Computed values

## Cl2 O6 S2 Zn1 (P-3, No. 147)
r2SCAN+rVV10 results
shortest S–O bond length: 1.45 Å
shortest S–Cl bond length: 2.03 Å
shortest Zn–O bond length: 2.07 Å